First-principles data

| Compound | Space group | Case | Theory | Remark | Result |
|---|---|---|---|---|---|
| α-Ga2O3 | - | vacant Ga lattice site, charge -3, no free-carrier scattering, 1e20 defects/cm³ | HSE06 (partly with r²SCAN force constants) + T-matrix and Boltzmann transport | the same calculation in r2SCAN missed its lab check on dopants that give free carriers; the defect's scattering is probably a little low; the change in the bonds probably reaches beyond the atoms calculated; a lower structure may have been missed; this charge state may not be the stable one | avg. phonon-defect relaxation rate 1/τ_def (f = 1.5 THz) 4.2 ns⁻¹; avg. phonon-defect relaxation rate 1/τ_def (f = 2 THz) 13 ns⁻¹; avg. phonon-defect relaxation rate 1/τ_def (f = 3 THz) 120 ns⁻¹; avg. phonon-defect relaxation rate 1/τ_def (f = 4 THz) 130 ns⁻¹; avg. phonon-defect relaxation rate 1/τ_def (f = 6 THz) 140 ns⁻¹; avg. phonon-defect relaxation rate 1/τ_def (f = 8 THz) 210 ns⁻¹ |
| reaction Co(iPr-amd)2(g) + 2 SiH3CH3(g) → CoSi2(s) + 2 CH3CCH(g) + 4 CH3CN(g) + 2 C2H4(g) + 9 H2(g) | - | iPr-amd: N,N'-diisopropylacetamidinate | ωB97M-V with measured sublimation enthalpies and rev-vdW-DF2's formation energy of the solid | this method missed its lab check | reaction enthalpy at 298 K 9.31 eV |
| amorphous In-Ga-Zn oxide (In:Ga:Zn = 2:1:1) | - | Zn atom (bonded to 4 O at 1.94 to 2.05 Å), defect-free, quenched sample 4 | LAK on r²SCAN geometries | such values missed their lab check; a learned potential made the glass | QCC C_Q for Zn-67 25.1 MHz |
| ZnInGaO4 | R3m | substitutional sodium on the zinc site (Na_Zn), with the pure elements as reservoirs | DFT-HSE06 | a lower state may be missing; not checked against measurements | formation energy ΔE_f with the Fermi level at the center of the bandgap 1.75 eV; q minimizing the formation energy E_f(q) at E_F = E_g/2 above the VBM -1 e; formation energy E_f of the defect with charge +1 for a Fermi level at the top of the valence band 2.31 eV; formation energy E_f of the defect with charge 0 for a Fermi level at the top of the valence band 2.62 eV; formation energy E_f of the defect with charge -1 for a Fermi level at the top of the valence band 3.28 eV |
| isolated neutral C–Y atom pair | - | lowest electronic state found, head-on collision, by centre-of-mass energy | scalar-relativistic r²SCAN | not checked against measurements | minimum internuclear distance at a collision energy of 1000 eV 0.3952 Å; minimum internuclear distance at a collision energy of 3000 eV 0.2485 Å |
| gas-phase dissociative electron attachment e⁻ + SnMe3(NH2) → SnMe3⁻ + NH2 | - | - | B2GP-PLYP-D3(BJ)//ωB97X-D3(BJ) | not checked against measurements | E_th (thermochemical, 0 K) 1.71 eV |
| one sodium atom on an unsupported 1H-NbS2 monolayer with a pair of sulfur vacancies stacked directly above one another in the two faces | - | where it lands, in a periodic sheet of 46 atoms | rev-vdW-DF2 | - | work function of the atom-bearing side 5.19 eV |
| gaseous SiF2(OEt)⁺ | - | singlet, cation of: ethoxodifluorosilicon | ωB97X-D3(BJ) | - | distance from the silicon centre to a ligand fluorine atom 1.538 Å; distance between the silicon and oxygen atoms 1.530 Å; F-Si-F bond angle 114 deg; minimum F-Si-O angle 120 deg; max. bond angle F-Si-O 126 deg |